Within DD-r2SCANH, Ga3P2As (I-4m2) (-1% biaxial strain in the (001) plane) is found to have a calculated smallest direct gap of 2.260 eV.